We ran DFT (r2SCAN) on Se_Cl in InBaLiCl₆ in P312, No. 149 (doped with 16.7% selenium) and found that its M_tot per cell is 1 μB and its largest single-site spin moment (m_max) is 0.606 μB. When the (100) surface of BaSn2Ge2 in I4/mmm (7.4 Å film) is calculated with DFT (PBEsol), the electron work function is 3.58 eV. We ran hybrid DFT (HSE06) on ordered Rb₀.₂Na₀.₈I in C2/m, No. 12 and found that its calculated band-gap energy is 4.56 eV. We ran EAM (force field) on the AlCu₃Ti₂ (101̄0) surface in P6₃/mmc, No. 194 (12.8 Å thick) and found that its surface energy γ is 1.55 J m⁻². We ran DFT (PBEsol) on a film with its surfaces parallel to the (100) planes of Al₇Mg₂Ca₃ (thickness ≈ 14 Å, indices referred to the ordered cell, Ga substituted for the outermost Al) (remark: doubtful: a label or description may not fit the structure that was computed) and found that its DOS within ~0.2 eV of E_F is 0.457 states/eV per atom. When the Sn₂Pb₂S₃Te (100) surface in P1̄, No. 2 (6.9 Å thick) is calculated with HISS (remark: doubtful: the cells may differ in a second way, such as a distortion that only some of them made, so their differences needn't come from the stated change), the calculated smallest direct gap is 0.307 eV. When YSi2 in P6/mmm is calculated with BEEF-vdW, the DOS within ~0.4 eV of E_F is 0.526 states/eV per atom. We ran DFT (r2SCAN) on the Heusler SnNi₂Zr (110) surface (6.6 Å thick) and found that its calculated band-gap energy is 0.00 eV. Experiment gives bulk SnNi2Zr (Heusler, Fm-3m) a band gap of 0 eV (a metal, no gap). When the MoUC₂ (001) surface in Pnma, No. 62 (16.5 Å thick) is calculated with LDA+SOC, the DOS within ~0.2 eV of E_F is 1.235 states/eV per atom. We ran DFT (r2SCAN) on neutral Oᵢ in Nb₅ZrN₆ in R32, No. 155 (48 atoms/cell) and found that its DOS within ~0.4 eV of E_F is 0.279 states/eV per atom. When V₄Ti₃TaSi₄ in I4mm, No. 107 is calculated with PET-MAD-S 1.6 (machine-learned potential), the V/N is 14.4 A^3/atom. When Nb2Zr2B3 in C2/m is calculated with DFT (PBEsol), the V/N is 14.6 A^3/atom. When BaSrCu2O8 in P1 is calculated with LDA+U, the calculated band-gap energy is 0.96 eV. We ran DFT (PBEsol) on a film with its surfaces parallel to the (100) planes of AgPd₈Fe₂ (approximately 13 Å thick, indexed in the unit cell of the ordered structure) and found that its electron work function is 4.61 eV. When Bi_Se (next to 2 Ti and 1 Zr) in ordered Zr₀.₅Ti₀.₅Se₂ in P2/m, No. 10 (doped with 6.25% bismuth) is calculated with DFT (LDA), the DOS within ~0.4 eV of E_F is 0.420 states/eV per atom. We ran DFT (r2SCAN) on the (100) surface of ZrAl2Si in I4/mmm (5.7 Å film) and found that its surface energy γ is 1.76 J m⁻².